Calculated properties

Zr2WTiTe8 (space group C2/m, no. 12), 2D sheet, 1-layer slab by DFT-LDA -> work function 4.99 eV
(100) SrCa5Zn6 surface (space group Cmmm, no. 65), 7.8-Å-thick slab by DFT (PBEsol) -> work function 3.13 eV
(100) Ti2Ga5 surface (space group P4/mbm, no. 127), 4.5-Å-thick slab by v2-sregTM -> work function 3.91 eV
CaCu4Zn4, (101)-cut slab, thickness: approx. 11 Å, indexing: ordered cell, substitution: Mn for outermost Cu by HSE06 hybrid DFT -> work function 3.83 eV
(11-20) Zr2WVC4 surface (space group R3m, no. 160), 6.3-Å-thick slab by r²SCAN+SOC -> work function 3.56 eV
(010) Ti2Ni2GeSi surface (space group Pmc21, no. 26), 21.1-Å-thick slab by HISS -> work function 3.95 eV
(001) In4GaTe5 surface (space group Immm, no. 71), 10.8-Å-thick slab by DFT (PBEsol) -> work function 4.45 eV
(110) FeCoPt surface (space group I4mm, no. 107), 9.5-Å-thick slab by DFT (PBEsol) -> work function 5.03 eV
(101) Zr4CuGa surface (space group P4/mcc, no. 124), 4.1-Å-thick slab by HSE06 hybrid DFT -> work function 3.54 eV
(110) TaPd surface (space group P4/mmm, no. 123), 5.9-Å-thick slab by r²SCAN+SOC -> work function 4.34 eV
Lu2CAt2 (space group P-3m1, no. 164), 2D sheet, number of layers: 3 by rVV10 -> work function 4.35 eV
ZrTa5Nb4 (space group P4/mmm), (101) surface, 9.7 Å film by r2SCAN meta-GGA -> work function 3.68 eV